Simulation summary

When a F interstitial defect (F$_\text{i}$) in Si (elemental silicon) is calculated with HSE06, the r$_{min}$(F–Si), charge state q = +1 is 1.75 Å.
We ran DD-RSH-CAM on F incorporated on the Ge sublattice (F$_\text{Ge}$) in zinc-blende GeSi and found that its r$_{min}$(F–Si), charge state q = +1 is 1.60 Å, its off-center distance of the F dopant, charge state +1 is 0.93 Å, its r$_{min}$(F–Si), charge state q = 0 is 1.59 Å, its off-center distance of the F dopant, charge state 0 is 1.04 Å, its r$_{min}$(F–Si), charge state q = -1 is 1.61 Å and its off-center distance of the F dopant, charge state -1 is 1.28 Å.
When interstitial F in FeSi-type RuSi in P213 is calculated with r²SCAN, the r$_{min}$(F–Si), charge state q = +1 is 1.69 Å and the r$_{min}$(F–Si), charge state q = 0 is 1.70 Å.
We ran HSE06 on a F interstitial defect (F$_\text{i}$) in orthorhombic Si$_2$CN$_4$ (silicon carbodiimide nitride) in Aea2, No. 41 and found that its r$_{min}$(F–Si), charge state q = -1 is 1.69 Å.